Computed values

orthorhombic V₂RbO₅ (Pmmn) by DFT-PBEsol => volume 15.4 Å³ per atom
monoclinic Sn₃S₅Se (Cm), sheared by +2.25% between the [100] and [010] axes by PBE+D3(BJ) => mean distance to the nearest neighbour 2.586 Å, shortest distance from Sn to its first shell of neighbours 2.564 Å, longest distance from Sn to its first shell of neighbours 2.705 Å
orthorhombic AlGa₂As₃ (Imm2) by HSE06@PBE => calculated smallest direct gap 1.698 eV
trigonal lanthanum lutetium oxide (P3m1), +2% (0001) biaxial strain by MACE-MPA-0+D3(BJ) (machine-learned potential) => energy relative to the unstrained cell 8.306 meV/atom, mean in-plane stress, positive in tension 4.512 GPa
orthorhombic ordered SnS₀.₅Se₀.₅ (Pmn2₁) by DFT-PBE (remark: doubtful: it includes the strain energy of another functional's geometry) => energy of formation -0.43 eV per atom
hexagonal tantalum monocarbide (P6₃/mmc) by DFT-PBEsol => density 12.45 g/cm³, mean distance to the nearest neighbour 2.129 Å, lattice constant a 3.688 Å, lattice constant c 4.372 Å, mean distance from the Ta site to its 5 nearest neighbours 2.152 Å [observed: TaC (Fm-3m): density 14.3 g/cm³ (298 K)]
monoclinic ordered Sn₀.₂₅Si₀.₇₅O₂ (C2/m), +2% (010) biaxial strain by DFT-PBEsol => lattice constant a 8.748 Å, lattice constant b 5.620 Å, lattice constant c 4.446 Å, density 5.031 g/cm³, mean distance to the nearest neighbour 1.805 Å, shortest distance from O to its first shell of neighbours 1.764 Å
orthorhombic ordered Mg₀.₅Zn₀.₅O (Pmmn), uniaxially strained by +3.6% along [001] by DFT-r2SCAN => lattice constant a 2.993 Å, lattice constant b 4.170 Å, lattice constant c 12.42 Å, density 5.215 g/cm³, mean distance to the nearest neighbour 2.085 Å, shortest distance from O to its first shell of neighbours 2.085 Å
trigonal AlGa₂ScN₄ (P3m1), +1.2% (0001) biaxial strain by DFT-PBE => hole mass (harmonic mean over directions) 0.662 m_e, energy relative to the unstrained cell 3.410 meV/atom, mean in-plane stress, positive in tension 3.779 GPa
C14 Ru₂Sc by DFT-r2SCAN => volume 16.2 Å³ per atom
monoclinic GeCTe₄ (Cc) by DFT-PBE => mean distance from the Te site to its first shell of neighbours 2.358 Å
NaLaRuTaO6 (F-43m) by DFT-PBEsol => net moment 0.06 μB per atom
hexagonal zinc silicon nitride (P6̄m2) by r2SCAN+D3(BJ) => volume 11.4 Å³ per atom
hexagonal InAg (P6̄m2) by DFT-PBEsol => volume 19.8 Å³ per atom
δ-WN (P-6m2), +2% biaxial strain in the (0001) plane by DFT-PBE (remark: doubtful) => energy relative to the unstrained cell 15.34 meV/atom
GeSSe, sheet by HSE06@PBE (remark: doubtful) => electron affinity 5.39 eV